AuRb2CsO (P4/mmm, #123) by r²SCAN+rVV10 → N(EF) 0.14 per eV per atom
La3O3Se (R-3, #148) by r2SCAN → elastic stiffness constant C15 -4.3 GPa
La8Ge5Sb (I-4, #82) by r2SCAN → ρλ product along the least favorable axis 70.5 ×10⁻¹⁶ Ω m²
CoHgF2 (R-3m, #166) by r²SCAN+U+rVV10 → logarithmic derivative of the magnetic moment with respect to volume 0.04, bulk modulus B 24.4 GPa